LiKS(11-20) slab (space group P63/mmc, no. 194), 4.2 Å thick film
functional: HSE06
electron affinity (EA): 1.30 eV

Pd8Pt (space group I4/mmm, no. 139)
functional: r2SCAN
density of electronic states g(E) within roughly 0.4 eV on either side of the Fermi level: 1.687 states/eV per atom

Ag2GeS2Se (space group Cmc21, no. 36)
functional: LAK
remark: doubtful: it includes the strain energy of another functional's geometry
heat of formation: -0.36 eV per atom

Sc2O2ClBr, Se substituting for Br in a sheet, 1 in 4
functional: r2SCAN+D3(BJ)
net magnetic moment of the simulation cell (spin only): 1 Bohr magnetons
highest spin moment of any atom: 0.655 Bohr magnetons

Zn3Au5PdMg3 (space group Imm2, no. 44)
functional: PBEsol
density of electronic states g(E) within roughly 0.4 eV on either side of the Fermi level: 0.265 states/eV per atom
highest zone-center phonon frequency of the computed cell: 273.4 cm⁻¹

NiCo6Si7 (space group C2/m, no. 12), neutral Co vacancy (V_Co) (site 2 of 3), supercell size: 28 atoms
functional: HSE06
density of electronic states g(E) within roughly 0.4 eV on either side of the Fermi level: 0.184 states/eV per atom
near-E_F spin polarization: -9.94 %
net magnetic moment of the simulation cell (spin only): 8.156 Bohr magnetons
highest spin moment of any atom: 1.175 Bohr magnetons

Al4PdSi(110) slab (space group I41/amd, no. 141), 6.3 Å thick film
functional: PBEsol
surface energy per unit area: 1.18 J m-2

Rh3NbTi2 (space group P4/mmm, no. 123), neutral Nb vacancy (V_Nb), 24-atom simulation cell, with respect to the elemental phases
functional: PBEsol
formation energy E_f: 2.36 eV